r2SCAN run on chopinite Mg3(PO4)2 in P21/c, at 600 K finished: cubic force at classical thermal amplitudes (% of harmonic) = 18, four-phonon scattering as a percentage of all scattering of heat-carrying phonons = 9, percentage of lattice thermal conductivity from wave-like tunnelling = 18
r2SCAN run on BiCu2O6P in Pnma, for T = 300 K finished: cubic force at classical thermal amplitudes (% of harmonic) = 15, four-phonon scattering as a percentage of all scattering of heat-carrying phonons = 15, percentage of lattice thermal conductivity from wave-like tunnelling = 15
r2SCAN+U run on AlFeY2O6 in P21/c, for T = 600 K finished: cubic force at classical thermal amplitudes (% of harmonic) = 18, four-phonon scattering as a percentage of all scattering of heat-carrying phonons = 9, percentage of lattice thermal conductivity from wave-like tunnelling = 20
r2SCAN run on cubic spinel zinc germanate in Fd-3m, for T = 600 K finished: cubic force at classical thermal amplitudes (% of harmonic) = 23, four-phonon scattering as a percentage of all scattering of heat-carrying phonons = 15, percentage of lattice thermal conductivity from wave-like tunnelling = 13
r2SCAN run on lanthanum aluminate in Imma, for T = 300 K finished: cubic force at classical thermal amplitudes (% of harmonic) = 11, four-phonon scattering as a percentage of all scattering of heat-carrying phonons = 10, percentage of lattice thermal conductivity from wave-like tunnelling = 8
r2SCAN run on PtCu3O6 in R3, for T = 600 K finished: cubic force at classical thermal amplitudes (% of harmonic) = 22, four-phonon scattering as a percentage of all scattering of heat-carrying phonons = 8, percentage of lattice thermal conductivity from wave-like tunnelling = 10
r2SCAN+U run on SnVO5P in P-1, for T = 600 K finished: cubic force at classical thermal amplitudes (% of harmonic) = 19, four-phonon scattering as a percentage of all scattering of heat-carrying phonons = 25, percentage of lattice thermal conductivity from wave-like tunnelling = 37
r2SCAN+rVV10 run on ordered In0.75Al0.25Sb in P-43m, for T = 600 K finished: cubic force at classical thermal amplitudes (% of harmonic) = 26, four-phonon scattering as a percentage of all scattering of heat-carrying phonons = 31, percentage of lattice thermal conductivity from wave-like tunnelling = 2
r2SCAN run on TiP2S6 in Fdd2, at 600 K finished: cubic force at classical thermal amplitudes (% of harmonic) = 24, four-phonon scattering as a percentage of all scattering of heat-carrying phonons = 29, percentage of lattice thermal conductivity from wave-like tunnelling = 20
r2SCAN run on Li4Al3Ge3O12Br in P-43n, at 600 K finished: cubic force at classical thermal amplitudes (% of harmonic) = 22, four-phonon scattering as a percentage of all scattering of heat-carrying phonons = 16, percentage of lattice thermal conductivity from wave-like tunnelling = 20
r2SCAN+rVV10 run on NdRbTe2 in R-3m, for T = 300 K finished: cubic force at classical thermal amplitudes (% of harmonic) = 23, four-phonon scattering as a percentage of all scattering of heat-carrying phonons = 12, percentage of lattice thermal conductivity from wave-like tunnelling = 3
r2SCAN run on ordered ZnSn0.5Si0.5N2 in I-4, for T = 300 K finished: cubic force at classical thermal amplitudes (% of harmonic) = 14, four-phonon scattering as a percentage of all scattering of heat-carrying phonons = 5, percentage of lattice thermal conductivity from wave-like tunnelling = 0.00